Computed values

[r2SCAN on r2SCAN+rVV10 geometries] Ru(0001) with a quarter monolayer of atomic oxygen adsorbed at hcp hollows in a (2×2) arrangement, surface Ru atom (bonded to 9 Ru, and to O of the adsorbate; 1.1 Å below the adsorbate-free surface's top heavy atom) beside intact adsorbed MoOCl4, adsorbed at an areal density of 0.99/nm² (remark: at best metastable, as a reacted form is lower): net Bader charge of the ruthenium atom in the ground state = 0.19 e, Bader charge of Ru with the core hole (hole charge included) = -0.11 e